When Ta on Hf's site next to interstitial H in HfO2 [Pca21] (charge -1, spin 1/2, about C1 symmetry, nucleus: Hf with 7 O at 2.04 to 2.25 Å, 3.4 Å from the atom with the most spin) is calculated with HSE06 (remark: the electron may be partly the host's own), the atomic spin population (Voronoi partitioning) is 0.006 electrons, the s-projected spin magnetization within the atom's PAW sphere is 0.001 electrons and the d-orbital spin population in the atom's PAW sphere is 0.006 electrons. We ran HISS on a N-on-O substitution in rhombohedral AlLaO$_3$ [R$\bar{3}$c] (net spin 1 μB at charge 0 and 0 μB at charge -1) (remark: such values missed their lab check) and found that its vertical transition energy for radiative electron capture, initial charge state 0 is 2.39 eV, its vertical optical ionization energy, electron to the conduction band, initial charge state -1 is 4.67 eV, its vertical emission energy for radiative capture of a hole by the defect in charge state -1 is 1.49 eV and its vertical photoionisation energy for hole release from charge state 0 is 3.77 eV. When a Si-on-S substitution in CdI2-type HfS$_2$ is calculated with r2SCAN+rVV10 (remark: this charge state isn't settled), the net atomic charge of Si from Bader analysis, defect charge state +4 is 1.46 e, the net atomic charge of Si from Bader analysis, defect charge state +3 is 1.29 e, the net atomic charge of Si from Bader analysis, defect charge state 0 is -0.60 e, the net atomic charge of Si from Bader analysis, defect charge state -1 is -0.83 e and the net atomic charge of Si from Bader analysis, defect charge state -2 is -1.05 e. We ran DD-r2SCAN on a Ga-on-Al substitution paired with a C-on-N substitution in AlN (in its lowest form at each charge) (remark: not checked against measurements) and found that its trace of the relaxation volume tensor for q = +1, E$_F$ at the VBM is 6.3 Å³, its charge-state +1 relaxation volume, Fermi level pinned to the conduction band edge is 13.3 Å³, its linear strain dependence of the formation energy under in-plane biaxial tension on (001), defect charge +1, Fermi level pinned at the valence band edge is -54 meV/%, its lowest slope of formation energy vs. tensile strain among defect orientations, uniaxial stress along [100], charge +1, Fermi level at the valence band maximum is -39 meV/% and its maximum strain derivative of the defect formation energy over orientations, uniaxial tension along [100], charge state +1, Fermi level at the VBM is 20 meV/%.